First-principles data

G0W0@HSE06 predicts that Mg2MnWO6 (R3) (start: HSE06) has a G0W0 quasiparticle band gap with an HSE06 starting point of 3.98 eV, a G0W0/HSE06 lowest spin-allowed direct bandgap of 4.03 eV, a spin splitting of the conduction band edge (HSE06+G0W0) of 0.00 eV and a splitting between majority- and minority-spin valence band edges in HSE06-based G0W0 of 0.00 eV.